DFT results

Crystal	Case	Functional	Remark	Result
α-cristobalite SiO2(101) with a single-silanol density of 4.9 nm⁻²	band of the bend of OH bonded to Si (mixed with the bend of OH bonded to Hf and Si; Si-O stretch of OH bonded to Si; the 2nd highest in wavenumber of 3 such; one mode per cell) at the reacting site after the step O-H* + Hf(OMe)4 → O-Hf(OMe)3* + MeOH, 1.6 nm² supercell	r2SCAN+rVV10	not checked against measurements; the product may have lower forms	per-cell infrared absorption intensity for light polarized normal to the surface 1.8 km/mol
Al(CH3)3 adsorbed on Al/Ni-terminated NiAl(110) precovered with 1.2 iPr-amd per nm²	1.64 nm² cell, iPr-amd: N,N'-diisopropylacetamidinate	rev-vdW-DF2	-	total net Bader charge summed over the adsorbate atoms -0.18 e; work-function difference between the surface with and without the adsorbate 0.07 eV; highest harmonic wavenumber of the adsorbate 3005 cm⁻¹